Computed values

Formula; Space group; Functional; Remark; E_form [eV atom⁻¹]; experiment
YNb2Ru3; P4/mmm; PBEsol; -; -0.27; -
orthorhombic lithium indium chloride (Li₂InCl₃); #71; BEEF-vdW; -; -1.63; -
Ga3BN2P2; P-4m2; PET-OMAD-S (machine-learned potential); -; -0.35; -
AlB2-type scandium diboride; #191; r2SCAN+D3(BJ)-ATM; -; -0.94; formation enthalpy -1.061 eV/atom (AlB2 type, solution calorimetry)
tetragonal La₂PdZnAs₂O₂; #115; HSE06; -; -1.97; -
La2YTi; Pmmm; HSE06; doubtful: it includes the strain energy of another functional's geometry; 0.26; -
hexagonal barium silver copper phosphide (Ba₂AgCuP₂); #187; HSE06; -; -0.84; -
cubic ordered AlSb₀.₂₅As₀.₇₅; #215; PET-OMat-S+D3(BJ) (machine-learned potential); -; -0.30; -
TaNbMoSi6; P2; HSE06; -; -0.54; -
rhombohedral RbNCO; #160; PBEsol; -; -1.01; -
orthorhombic Sn₃Pb₂S₂Se₃; #44; PBEsol; -; -0.49; -
BiGaTeO6; P312; RPA@r2SCAN; -; -1.52; -
monoclinic ferrous pyrophosphate (Fe₂P₂O₇); #12; WC; doubtful: it includes the strain energy of another functional's geometry; -1.75; -
tetragonal Pb₂CaSbBr₂Cl; #123; r2SCAN; -; -1.16; -
orthorhombic potassium silver titanium selenide (K₂Ag₂TiSe₄); #21; MACE-MPA-0 (machine-learned potential); -; -0.92; -
monoclinic Sn₂GePb₅; #6; PET-MAD-S 1.6 (machine-learned potential); -; 0.16; -
orthorhombic ordered HfIn₀.₅Ga₀.₅; #38; PET-OMat-S (machine-learned potential); -; -0.25; -
trigonal lithium yttrium sulfide (LiYS₂); #156; HSE06; doubtful: it includes the strain energy of another functional's geometry; -2.04; -
trigonal sodium scandium cadmium fluoride (NaScCdF₆); #143; r2SCAN; -; -3.38; -
LaAg3Al2; P6/mmm; GAM; -; -0.01; -
monoclinic In₂GaAs₂P; #8; r2SCAN; -; -0.41; -
cubic Ir-Au-In compound IrAuIn₂; #225; PBEsol; -; 0.02; -
tetragonal Ti-Zn-Ga compound Ti₂ZnGa; #139; mBEEF; -; -0.42; -
tetragonal Ta-Pt compound TaPt; #123; PBEsol; -; -0.67; -
monoclinic Sn₅SiAs₆; #8; rVV10; -; -0.03; -
trigonal HfP₂O₆F₂; #164; rVV10; -; -2.82; -
monoclinic calcium aluminum cobalt oxide (Ca₄Al₃CoO₁₀); #5; r2SCAN; -; -3.01; -
monoclinic lead germanide (PbGe₉); #8; HSE06; -; 0.08; -
monoclinic Zr₄P₂SeS₃; #6; rVV10; -; -1.48; -
LiAgO; F-43m; PBEsol; -; -0.68; -
antiperovskite Ca3SnO; Pm-3m; rMS-RPBEl; -; -1.54; -
monoclinic Y-Co-Sn compound Y₂CoSn₃; #8; HSE06; -; -0.46; -